Computed values

* MoF6 adsorbed on (112)-oriented, Si-terminated tetragonal MoSi2 after prior adsorption of 7.3 F atoms/nm², lateral cell area: 1.24 nm²: rev-vdW-DF2 (remark: this method missed its lab check on clean surfaces; the surface itself rearranges; the layer rearranges into a higher form than its reference, and a lower one may exist; a ligand has nearly left the adsorbed molecule; may include a further rebuilding of the surface) ΔE_ads relative to the clean surface (positive = weaker adsorption) 1.55 eV
* A-type lanthana, Zr-O pair (Zr_{La}–O_{i}), charge +1, at a 6-fold site of O, C1 symmetry, local vibrational mode: the only one found about its light atoms, mainly a stretch of O-O: PBEsol at r2SCAN's lattice (remark: its lab check passed, but had no case like this) harmonic wavenumber ν̃ 887 cm⁻¹
* amorphous SiO2 slab bearing 4.1 OH per square nanometer of surface, loss peak (mostly the rock of CH3 bonded to O) in the infrared difference spectrum (after less before, reacting groups only, field normal to the surface, 20 cm-1 line width) of the step O-H* + O-Hf(OMe)3* → (O)2Hf(OMe)2* + MeOH (earlier: Hf(OMe)4 monomer binds at O-H and loses OMe as MeOH), A_cell = 1.5 nm²: r2SCAN+rVV10 (remark: such values missed their lab check in r2SCAN+rVV10; one small patch, and a learned potential made the glass; the product may have lower forms) band position (harmonic approximation) 1189 cm⁻¹
* β-silicon nitride, C at an interstitial site (C_{i}), 1×10²⁰ cm⁻³ of defects in the -2 charge state, neglecting phonon-carrier scattering: r2SCAN + T-matrix and Boltzmann transport (remark: this method missed its lab check on dopants that give free carriers; the defect's scattering is probably a little low; this method makes the pure crystal's conductivity far too high) phonon thermal conductivity normal to the c-axis at 300 K 63.4 W m-1 K-1, c-axis lattice thermal conductivity κL at 300 K 118 W m-1 K-1
* rhombohedral bismuth telluride in R-3m, K at an interstitial site (K_{i}): HSE06 distance between K and its nearest neighbor Te in the +1 charge state 3.15 Å
* HZO in Pc, C-Ti pair (CO–TiHf), C1-symmetry defect of charge -2 at a 4-fold coordinated oxygen site, polar orthorhombic structure with alternating (001) layers of hafnium and zirconium: RPBE at r2SCAN's lattice C–Ti bond length at the defect 1.884 Å
* clean Rh(111), ordered monolayer of the carboxylic acid C11H5F17O2 (R-COOH → RCOO* + ½ H2, R = 1H,1H,2H,2H-perfluorodecyl), 3.22 × 10¹⁴ molecules/cm², 2 per cell: r2SCAN+rVV10 on rev-vdW-DF2 geometries (remark: not checked against measurements) reaction energy per molecule relative to the uncoated surface and gas-phase molecules (negative = favorable) -1.82 eV, bare-surface work function Φ0 5.24 eV
* amorphous InGaZnO_x (In/Ga/Zn molar ratio 1/4/1), O atom (bonded to 1 In, 1 Ga and 1 Zn at 1.82 to 2.14 Å), defect-free, melt-quenched sample 8: r2SCAN with semicore states (remark: such values missed their lab check; a learned potential made the glass) C_Q(¹⁷O) 5.42 MHz
* gaseous MoCl3(PMe3)2, name: trichlorobis(trimethylphosphine)molybdenum: G0W0@ωB97X-D3(BJ)//ωB97X-D3(BJ) (remark: not checked against measurements) negative of the energy of occupied level 13 relative to vacuum, counted from the highest, degenerate levels grouped 11.1 eV, negative of the energy of occupied level 14 relative to vacuum, counted from the highest, degenerate levels grouped 11.3 eV, negative of the energy of occupied level 15 relative to vacuum, counted from the highest, degenerate levels grouped 11.7 eV, negative of the energy of occupied level 16 relative to vacuum, counted from the highest, degenerate levels grouped 12.0 eV, negative of the energy of occupied level 17 relative to vacuum, counted from the highest, degenerate levels grouped 12.3 eV, negative of the energy of occupied level 18 relative to vacuum, counted from the highest, degenerate levels grouped 12.6 eV
* Si0.5Ge0.5(100) with each dimer bearing OH at its Si end and H at its Ge end, on alternating sides from dimer to dimer along the row, band of the Si-O stretch of O bonded to Hf and Si (mixed with the symmetric N-C stretch of CH3 bonded to N; Hf-O stretch of O bonded to Hf and Si; one mode per cell) at the reacting site after the step O-H* + Hf(NMe2)4 → O-Hf(NMe2)3* + HNMe2, A_cell = 1.2 nm²: PBEsol (remark: not checked against measurements; one random arrangement of the alloy; the product may have lower forms) IIR per cell (E ⊥ surface) 63 km/mol
* bare Ge(100), with buckled dimers (p(2×2)), I atom (bonded to Ge of the surface; one of 2 alike) of reacted SiI4 (split into I2Si (on Ge) and 2 × I (on Ge)), coverage 0.78 per nm²: r2SCAN on r2SCAN+rVV10 geometries (remark: other products may be lower) ground-state QTAIM charge of I -0.38 e, atoms-in-molecules (AIM) charge on I with the core vacancy present and its charge counted 0.15 e, gain in QTAIM electron population of the adsorbate due to the core hole (exaggerates the charge transfer) 0.35, difference between the highest and lowest initial-state I 3d5/2 shifts of like atoms 0.18 eV
* GaAl3P4 in P-43m, substitutional Ta impurity at the Al site (TaAl), alloy with ordered site occupancies: DD-RSH-CAM (remark: spin-orbit coupling matters here, and is left out; less sure for a partly filled d or f shell) (2+/+) double donor level above the valence band 0.64 eV, (2+/+) double donor level below the conduction band 1.82 eV, (+/0) donor level above the valence band 1.30 eV, (+/0) donor level below the conduction band 1.16 eV
* wurtzite gallium nitride in P6_3mc, Be-Zn pair (BeGa–ZnGa), charge -1, spin 1/2, about C1 symmetry, nucleus: Zn with 4 N at 1.97 to 2.30 Å, part of the defect, 2.3 Å from the atom with the most spin: HSE06 ⁶⁷Zn quadrupolar coupling constant CQ 51.2 MHz, asymmetry of the EFG tensor 0.07, Voronoi spin population of the atom 0.040 electrons, atomic s spin population ρs (PAW sphere) -0.010 electrons, integrated p spin density inside the atomic PAW sphere 0.017 electrons, d-projected spin magnetization within the atom's PAW sphere 0.027 electrons
* the reaction CH3N(C)CHCH(O)N(CH2)CH3* → CH3N(C)CHCH(O)N(CH)CH3* + H* on Co(0001): r2SCAN+rVV10//rev-vdW-DF2 (remark: not checked against measurements; its magnetic state may differ from rev-vdW-DF2's) reaction energy E_rxn, non-interacting separate adsorbates -0.07 eV
* aqueous-phase Si–F hydrolysis of Si(OH)3-F by H2O, +6 explicit H2O, pure H2O, associative, not the lowest path found: r2SCAN-D4/SMD//B3LYP-D4 (remark: this method missed its lab check) overall free-energy barrier ΔG‡ (25 °C, largest climb from the reactants or any earlier minimum) 66.0 kJ/mol
* surface obtained from bare rutile SnO2(110) by removing 0.8 O per nm² and incorporating 2 Br for every O lost, A = 1.29 nm² per surface cell: r2SCAN+rVV10 (remark: sensitive to the slab's thickness) number of broken back bonds per cell 0